Formula	Space group	System	Functional	Remark	Maximum site-projected spin moment [μ_B]
CoMn3Li4O8	P2	-	PBE+U	-	3.820
CsScFeF6	Imma	-	r2SCAN meta-GGA	-	3.700
CdMnTi2O6	R-3	R-3 order with 100% unlike pairs	r2SCAN meta-GGA	-	4.486
MnAg5F8	P-1	-	PBE+U	-	3.880
IrLiF6	R-3	-	DFT (PBEsol)	doubtful	1.219
VAlRbO4	Cm	-	PBE+U	-	0.950
Mn2Sr3O8	R-3m	-	LAK	-	1.730
Co3KF10	Pma2	-	PBE+U	-	3.230
MnZn3SeTe3	Amm2	-	HSE06 hybrid DFT	-	4.472
Sn2AlCuO6	Pmm2	-	DFT-LDA	-	0.034
MoSnMn2O7	Cm	-	DFT (PBE)	-	4.577
LaV2PbO6	Cmmm	-	r2SCAN meta-GGA	-	1.390